Simulation summary

Within r2SCAN, the Ag1 Pd2 Sb1(110) surface (space group Fm-3m, No. 225) (9.1-Å-thick slab) is found to have a surface energy per unit area of 0.79 J/m².

Within PET-OMat-S (machine-learned potential), the Co4 Sn6 Y1(001) surface (space group I-42m, No. 121) (13.9-Å-thick slab) is found to have a surface energy per unit area of 0.91 J/m².